(100) tetragonal Cd₂ZnSeTe₂ surface (space group I-4m2, #119), t_film = 4.4 Å
functional: PBEsol
surface energy γ: 0.26 J/m2

tetragonal Ti-Fe compound Ti₄Fe (space group I4/m, #87)
functional: EAM (force field)
remark: without LO-TO splitting
highest Γ-point phonon frequency: 301 cm⁻¹

trigonal Y-Pt-Au-In compound Y₃PtAu₂In₃ (space group P31m, #157), neutral interstitial hydrogen atom (Hᵢ), 27-atom host supercell, chemical potentials taken from the elemental phases
functional: r²SCAN
defect formation energy: -0.26 eV

Zn7S3Se4 (space group R3m), Bi substituting for Se (site 2 of 4), 1 in 12
functional: MVS
remark: doubtful
total spin moment m_s of the cell: 1.001 μB

Pd20Te7 (space group R-3), Ga substituting for Pd (site 1 of 4), 1 in 20
functional: r²SCAN
DOS near E_F (about ±0.4 eV): 0.421 states/eV per atom

monoclinic MgSm₂IrO₆ (magnesium samarium iridium oxide) (space group P2₁/c, #14), (010) surface, t_film = 8.4 Å
functional: PBEsol
average nearest-neighbour interatomic distance: 2.034 angstrom
height difference between the highest and lowest nuclei in the film: 7.465 angstrom
shortest interatomic distance d_min: 1.919 angstrom

Rh3Cu (space group P-6m2), (11-20) surface, 8.0 Å film
functional: HSE06
theoretical band gap E_g: 0.00 eV

fct CoPt, antimony-for-cobalt substitution (SbCo), substituted fraction x = 1/16
functional: r²SCAN
remark: doubtful: the cells may be in different spin or electronic states, so their differences needn't come from the stated change
substitutional energy: 0.08 eV

Y4HfRh5 (space group P4/mmm)
functional: PBEsol
K_0: 132 GPa

tetragonal ScZr₄N₅ (scandium zirconium nitride) (space group I4/m, #87), (110) surface, t_film = 10.1 Å
functional: HSE06
DOS near E_F (about ±0.2 eV): 0.280 states/eV per atom

monoclinic MgHf₂Zr₂N₅ (magnesium hafnium zirconium nitride) (space group Cm, #8)
functional: MS-B86bl
theoretical band gap E_g: 0.00 eV

tetragonal ScPd₅Sb (scandium palladium antimonide) (space group P4/mmm, #123)
functional: r²SCAN
unit-cell edge length a: 4.053 angstrom
lattice parameter c: 7.324 angstrom

trigonal ordered Cd₀.₁₂₅Hg₀.₂₅Zn₀.₆₂₅S (space group P3m1, #156), chlorine-for-sulfur substitution (ClS) (site 5 of 8), substituted fraction x = 1/24
functional: HSE06
remark: doubtful: it includes the strain energy of another functional's geometry
substitutional energy: 1.14 eV

rhombohedral PtBi₂Se (platinum bismuth selenide) (space group R-3m, #166)
functional: optB86b-vdW
DOS near E_F (about ±0.2 eV): 0.511 states/eV per atom
mean magnitude of the group velocity on the Fermi surface: 9.024 10⁵ m/s

enargite-type copper(I) tetrathiophosphate, antimony-for-sulfur substitution (SbS) (site 1 of 3), substituted fraction x = 1/16
functional: r2SCAN+D3(BJ)-ATM
substitutional energy: 2.31 eV

hexagonal BaNiO₃ (barium nickel trioxide) (space group P6₃mc, #186), vanadium-for-nickel substitution, substituted fraction x = 1/6
functional: DD-r2SCANH
theoretical max. energy gap near E_F: 1.687 eV
theoretical ε(lowest unoccupied) − ε(highest occupied): 0.000 eV
total spin moment m_s of the cell: 1 μB
highest spin moment of any atom: 1.115 μB